First-principles data

Q: What does r2SCAN+rVV10 give for an isolated slab with 8 metal-atom layers built from bulk non-polar Pbcn ZrO2 in the (101) orientation (indices based on a 5.0 × 5.6 × 5.2 Å unit cell, bare surfaces) (remark: not checked against measurements)?
A: The parent bulk phase energy with the monoclinic (P21/c) bulk set to zero is 142.5 meV per cation.

Q: What does r2SCAN+rVV10 give for a polar o-phase (Pca21) Hf0.5Zr0.5O2 (111) film with 5 layers of metal ions and vacuum on both sides (polar axis c, Hf and Zr in alternate planes, in-plane lattice relaxed, with areas as cut, bare) (remark: not checked against measurements)?
A: The parent bulk phase energy with the monoclinic (P21/c) bulk set to zero is 38.7 meV per cation and the vacuum level difference between the polar faces (positive minus negative) is -2.10 eV.

Q: What does r2SCAN on r2SCAN+rVV10 geometries give for a polar o-phase (Pca21) HfO2 (001) film with 2 layers of metal ions and vacuum on both sides (polar along c, 1 F⁻_ads (positive face) and 1 F_O (negative face) per 26 Å² surface cell, polarity labels refer to the as-cut slab) (remark: not checked against measurements)?
A: The parent bulk phase energy with the monoclinic (P21/c) bulk set to zero is 61.7 meV per cation.